Simulation summary

When an H atom (of a hydroxyl; nearest O at 0.974 and 2.08 Å; its O has In at 2.17 Å (which has 6 O), In at 2.20 Å (6 O), In at 2.27 Å (6 O)) at an O vacancy holding two H (charge +2; as one H on metal and a hydroxyl; the missing O was bonded to 1 In and 2 Ga; nearest metals Ga at 2.0 Å, Ga at 2.1 Å, In at 2.4 Å, In at 3.0 Å and Ga at 3.7 Å) in non-crystalline In-Ga oxide of metal composition In:Ga = 2:1 is calculated with LAK on r2SCAN geometries (remark: such values missed their lab check, which had only other elements; a learned potential made the glass), the ²H quadrupole coupling constant C_Q is 0.271 MHz and the electric-field-gradient (EFG) asymmetry η is 0.01.
We ran r2SCAN+rVV10 on CO on alpha-cristobalite SiO<sub>2</sub>(101) bearing 4.9 surface NH<sub>2</sub> groups per nm² (molecular adsorption, coverage 0.61 nm⁻²) (remark: the surface is metastable, as it has a lower form; at best metastable, as a reacted form is lower in r2SCAN+rVV10) and found that its Bader net charge on the adsorbed molecule or its fragments is -0.01 e and its adsorption-induced change in vacuum level, ΔE<sub>vac</sub> is 0.02 eV.